We ran HSE on the (110) surface of Ti2Ta2NbRu5 [P4/mmm] (8.6 Å film) (remark: doubtful: it includes the strain energy of another functional's geometry) and found that its surface energy γ is 2.67 J/m^2.
We ran GGA-PBEsol on Hf6Zr2N(111) surface [Fm-3m, cubic] (10.3 Å thick film) and found that its calculated energy gap is 0.00 eV.
When a copper atom occupying a manganese lattice site (site 2 of 2) in MnSb2Te4 [P-1, triclinic] (1/4 substitution) is calculated with HSE (remark: not the ground state; doubtful: it includes the strain energy of another functional's geometry), the substitution energy is 1.79 eV.
When MgZrNi2 [Amm2] is calculated with TASK, the DOS within ~0.2 eV of EF is 0.601 states/eV per atom and the Fermi-surface average of vF is 3.581 10⁵ m/s.
When LaCoNiP2 [I-4m2] is calculated with r²SCAN, the magnetization M is 0.34 μB per atom.
We ran r²SCAN on Ru5Ir6Co(001) surface [Immm, orthorhombic] (17.0 Å thick film) and found that its magnetization M is 0.30 μB per atom.
We ran r²SCAN+D3(BJ) on a neutral vacant oxygen site (4-fold site) in Ag2In2GeO6 [C2/m, monoclinic] (33-atom host supercell, chemical potentials taken from the elemental phases) and found that its formation energy E_f is 3.71 eV.
We ran HSE on SrMnTeO6 [P312, trigonal] and found that its magnetization M is 0.33 μB per atom.
When In3Al2NP4 [Cm] is calculated with MACE-MPA-0+D3(BJ) (machine-learned potential), the B0 is 88 GPa.
We ran LDA on Cl substituting for S (site 7 of 10) in Ta3S5 [P1] (1 in 20) and found that its calculated highest occupied to lowest unoccupied eigenvalue gap is 0.000 eV.
We ran r²SCAN on Ga substituting for B (7-fold site) in NiB4 [R-3m] (1 in 52) and found that its a-axis lattice constant is 2.925 Å, its c lattice constant is 15.00 Å, its mean dopant–neighbour distance over the 7 closest atoms is 2.190 Å and its change in average atomic volume is 1.929 %.
When a substitutional aluminum dopant in Rh (1/27 substitution) is calculated with HSEsol, the DOS within ~0.4 eV of EF is 0.857 states/eV per atom.
We ran LDA on Y2Ni8SiGe [Immm] (remark: doubtful: it includes the strain energy of another functional's geometry) and found that its E_form is -0.59 eV/atom.
When Fe7InC2 [Fm-3m, cubic] is calculated with HSE, the volume is 12.0 Å3/atom.
We ran BEEF-vdW on YSc2N3(100) surface [Pmmn, orthorhombic] (6.5 Å thick film) (remark: doubtful: it includes the strain energy of another functional's geometry) and found that its surface energy γ is 2.24 J/m^2.
When a tin atom occupying a molybdenum lattice site in beta-ZnMoO4 (1/4 substitution) is calculated with r²SCAN+rVV10, the substitution energy is 5.83 eV.